Calculated properties

1. Ca2CrPt4Ge3 (calcium chromium platinum germanide) (P-4m2): r2SCAN meta-GGA D(EF) 0.48 per eV per atom
2. C12H7F4I2NO (P-1): r²SCAN+rVV10 C 2p orbital occupancy per atom 2.6, mean energy of the filled carbon 2p states measured from the valence band edge -5.22 eV, H 1s orbital occupancy per atom 0.7, mean energy of the filled hydrogen 1s states measured from the valence band edge -5.59 eV, O 2p orbital occupancy per atom 4.6, mean energy of the filled oxygen 2p states measured from the valence band edge -2.44 eV
3. Na2NbBr6 (sodium niobium bromide) (R-3): r²SCAN+rVV10 in-plane (ab) hole effective mass 5.3 m_e, effective mass of holes in the c direction 2.9 m_e
4. C6H8N2O6 (P-1): r²SCAN+rVV10 B/G 2.47, longitudinal wave speed cL 4.29 km/s, transverse sound velocity 2.20 km/s, average acoustic velocity 2.46 km/s, Debye temperature TD 353 K, theoretical minimum κL 1.1 W m⁻¹ K⁻¹
5. CuNiV4O12 (copper nickel vanadium oxide) (C2): r²SCAN+U magnetic moment 0.17 μB per atom
6. Al2Po3 (Imm2): r²SCAN shifted to the HSE06 gap + spin-orbit coupling RI (long-wavelength limit) 3.37, electronic dielectric constant 11.3, index of refraction n for 589 nm light 3.57, long-wavelength refractive-index anisotropy 0.115, optical birefringence at 589 nm 0.177, direct absorption onset at α = 1 μm⁻¹ 0.64 eV
7. Rb2MoI2Br4 (C2/m): r²SCAN+U+rVV10 hole mass 2° off the bc-plane normal 0.79 m_e, mh* (2° from c) 3.2 m_e, hole mass along the b-axis 3.3 m_e
8. Pb3SI3Br (P21/m): r²SCAN+rVV10 mean energy of the filled iodine 5p states measured from the valence band edge -1.69 eV, Br 4p orbital occupancy per atom 5.4, mean energy of the filled bromine 4p states measured from the valence band edge -2.27 eV
9. CuMgF6 (copper magnesium fluoride) (R-3): HSE06 hybrid DFT calculated direct gap Eg^dir 1.94 eV
10. BiKrF7 (P21/c): r²SCAN+rVV10 Bi 6s orbital occupancy per atom 0.9, mean energy of the filled bismuth 6s states measured from the valence band edge -7.60 eV, Bi 6p orbital occupancy per atom 0.8, mean energy of the filled bismuth 6p states measured from the valence band edge -2.91 eV, Kr 4p orbital occupancy per atom 4.8, mean energy of the filled krypton 4p states measured from the valence band edge -2.86 eV
11. C8H12FeKN8 (C2/c): r²SCAN+rVV10 E_above_hull 181 meV per atom, atomisation energy per atom 4.55 eV per atom, calculated density 1.58 g cm⁻³
12. Bi(TeO3)F (Pca21): r²SCAN shifted to the HSE06 gap + spin-orbit coupling refractive index for 589 nm light polarised parallel to the a-axis 2.28, refractive index nb at 589 nm 2.28, nc(589 nm) 2.18
13. Y3ZrAg2 intermetallic (P4/mmm): r2SCAN meta-GGA volume scaling exponent of the magnetic moment 2.95, bulk modulus 65.3 GPa
14. Ta2Nb5Au intermetallic (I4/mmm): r2SCAN meta-GGA unscreened Drude plasma energy 5.49 eV, smallest principal value of unscreened ħω_p 5.37 eV, lowest plasmon energy 13.53 eV, plasmonic FOM (−Re ε/Im ε) at 633 nm 0.41, opaque-surface solar absorptance α_sol 31 %, daylight transmission at 10 nm thickness 20 %
15. Ca4Mg3Zn (P4/mmm): r2SCAN meta-GGA D(EF) 0.73 per eV per atom
16. NiAlTe (nickel aluminum telluride) (R3m): HSE06 hybrid DFT calculated Eg 0.00 eV